Computed values

Calculations on N2 Sc1 Y1 [C2/m, No. 12] with SevenNet-0 (machine-learned potential) yield a GH of 100.9 GPa and a Young's modulus (Voigt–Reuss–Hill average) of 256.0 GPa.
Calculations on the ordered Sn0.25Si0.75 (010) surface [Fmm2, No. 42] (9.6 Å film, hydrogen-capped) with DFT-PBEsol yield a slab thickness between the outermost non-H nuclei of 8.299 angstrom and a d_min (non-H atoms only) of 2.358 angstrom.
Calculations on the ordered Mg0.8Zn0.2O (010) surface [Immm, No. 71] (4.2 Å film) with DFT-PBEsol yield a γ_surf of 0.96 J/m2.
Calculations on the hcp Ag (10-10) surface [P6_3/mmc, No. 194] (4.9 Å film) with DFT-PBEsol yield a γ_surf of 1.01 J/m2. In experiments on Ag (Fm-3m), the mean surface energy is 1.14 J/m².
Calculations on the (11-20) surface of GeSi2 [P-3m1] (3.9 Å film, hydrogen-capped) with SCAN yield a valence band maximum below the vacuum level of 5.24 eV.
Calculations on a Sb-for-Ge substitution (Sb_Ge) (site 2 of 6) in Ge6 Pb1 Si5 [P3m1, No. 156] (1 in 18) with DFT-PBE (remark: doubtful) yield a DOS near EF (about ±0.4 eV) of 0.213 states/eV per atom.
Calculations on a Si-for-B substitution (Si_B) in gamma-LiBO2 (1 in 8) with DFT-PBEsol yield a ΔE_sub of 4.24 eV.
With PBE+D3(BJ), we obtain for a sheet of ScCl3 [R-3] (4 layers) a cleavage energy of 0.19 J/m2.